1. YTaN2O (Fmmm, No. 69), in the unit cell of LaTaN2O: r2SCAN (remark: doubtful) electron band mass 0.43 m_e
2. gamma-Mg2GeO4, at 2.5 GPa: HLE17 electron band mass 0.38 m_e
3. C2N2Se (Cmce, No. 64): r²SCAN+D3(BJ) electron band mass 1.29 m_e
4. La6O6SeS2 (P-31m): PBEsol electron band mass 0.90 m_e
5. La4Ti3O12 (R-3, No. 148), shear strain of +5.4% between the [11-20] and [1-100] directions: PBEsol electron band mass 1.39 m_e
6. Cs2RbLaF6 (Fm-3m, No. 225): PBEsol electron band mass 0.49 m_e
7. LuBiK2F8 (P4/mmm, No. 123): PBEsol electron band mass 0.64 m_e
8. CuAlS2 (P42/m): PBEsol electron band mass 0.57 m_e [observed: CuAlS2 (I-42d): electron mass 0.12 m_e (single crystal, exciton reflectivity analysis)]